Calculated properties

Zr3BP (No. 63) was studied in r²SCAN, where its interband contribution to ε2 at 3 eV equals 14 and its interband contribution to ε2 at 5 eV equals 8.9.
Zn2Au2Mg2Ca (No. 166) was studied in r²SCAN, where its interband contribution to ε2 at 0.5 eV equals 66, its interband contribution to ε2 at 0.75 eV equals 31, its interband contribution to ε2 at 1 eV equals 25, its interband contribution to ε2 at 1.25 eV equals 24, its interband contribution to ε2 at 1.5 eV equals 15 and its interband contribution to ε2 at 2 eV equals 6.7.
Ag6Y5Sr (No. 65) was studied in r²SCAN, where its interband contribution to ε2 at 3 eV equals 5.8 and its interband contribution to ε2 at 5 eV equals 5.1.
YCa3Sb2 (No. 71) was studied in r2SCAN+rVV10, where its interband contribution to ε2 at 0.5 eV equals 7.1, its interband contribution to ε2 at 0.75 eV equals 6.7, its interband contribution to ε2 at 1 eV equals 7.5, its interband contribution to ε2 at 1.25 eV equals 4.3, its interband contribution to ε2 at 1.5 eV equals 3.1 and its interband contribution to ε2 at 2 eV equals 6.0.
Sn2AuNiBa (No. 129) was studied in r²SCAN, where its interband contribution to ε2 at 0.5 eV equals 42, its interband contribution to ε2 at 0.75 eV equals 39, its interband contribution to ε2 at 1 eV equals 29, its interband contribution to ε2 at 1.25 eV equals 22, its interband contribution to ε2 at 1.5 eV equals 19 and its interband contribution to ε2 at 2 eV equals 12.
PtZr2P (No. 11) was studied in r²SCAN, where its interband contribution to ε2 at 0.5 eV equals 44, its interband contribution to ε2 at 0.75 eV equals 39, its interband contribution to ε2 at 1 eV equals 33, its interband contribution to ε2 at 1.25 eV equals 29, its interband contribution to ε2 at 1.5 eV equals 18 and its interband contribution to ε2 at 2 eV equals 16.
Pd7La (No. 225) was studied in r²SCAN, where its interband contribution to ε2 at 3 eV equals 12 and its interband contribution to ε2 at 5 eV equals 12.
Nb4CuSe8 (No. 12) was studied in r2SCAN+rVV10, where its interband contribution to ε2 at 0.5 eV equals 23, its interband contribution to ε2 at 0.75 eV equals 9.5, its interband contribution to ε2 at 1 eV equals 4.2, its interband contribution to ε2 at 1.25 eV equals 2.1, its interband contribution to ε2 at 1.5 eV equals 2.0 and its interband contribution to ε2 at 2 eV equals 5.4.
Sn3Rh5 (No. 55) was studied in r²SCAN, where its interband contribution to ε2 at 0.5 eV equals 42, its interband contribution to ε2 at 0.75 eV equals 38, its interband contribution to ε2 at 1 eV equals 54, its interband contribution to ε2 at 1.25 eV equals 45, its interband contribution to ε2 at 1.5 eV equals 40 and its interband contribution to ε2 at 2 eV equals 24.
Within r²SCAN, Rh3NiSc4 (No. 123) is found to have an interband contribution to ε2 at 0.5 eV of 84, an interband contribution to ε2 at 0.75 eV of 49, an interband contribution to ε2 at 1 eV of 29, an interband contribution to ε2 at 1.25 eV of 21, an interband contribution to ε2 at 1.5 eV of 14 and an interband contribution to ε2 at 2 eV of 9.0.
Within r²SCAN, GaInLa (No. 156) is found to have an interband contribution to ε2 at 3 eV of 14 and an interband contribution to ε2 at 5 eV of 9.3.
Ir2Pt (P-3m1) was studied in r²SCAN, where its interband contribution to ε2 at 0.5 eV equals 180, its interband contribution to ε2 at 0.75 eV equals 125, its interband contribution to ε2 at 1 eV equals 75, its interband contribution to ε2 at 1.25 eV equals 47, its interband contribution to ε2 at 1.5 eV equals 39 and its interband contribution to ε2 at 2 eV equals 26.
Al5Cu2Zr (No. 139) was studied in r²SCAN, where its interband contribution to ε2 at 0.5 eV equals 33, its interband contribution to ε2 at 0.75 eV equals 23, its interband contribution to ε2 at 1 eV equals 30, its interband contribution to ε2 at 1.25 eV equals 30, its interband contribution to ε2 at 1.5 eV equals 30 and its interband contribution to ε2 at 2 eV equals 25.
CrAl4 (I4/m) was studied in r²SCAN, where its interband contribution to ε2 at 0.5 eV equals 64, its interband contribution to ε2 at 0.75 eV equals 60, its interband contribution to ε2 at 1 eV equals 71, its interband contribution to ε2 at 1.25 eV equals 58, its interband contribution to ε2 at 1.5 eV equals 44 and its interband contribution to ε2 at 2 eV equals 34.
Within r²SCAN, MgAg8Al2 (C2/m) is found to have an interband contribution to ε2 at 3 eV of 7.7 and an interband contribution to ε2 at 5 eV of 3.4.
Ga2Pt2ZrCa (No. 164) was studied in r²SCAN, where its interband contribution to ε2 at 0.5 eV equals 57, its interband contribution to ε2 at 0.75 eV equals 25, its interband contribution to ε2 at 1 eV equals 12, its interband contribution to ε2 at 1.25 eV equals 9.9, its interband contribution to ε2 at 1.5 eV equals 12 and its interband contribution to ε2 at 2 eV equals 9.5.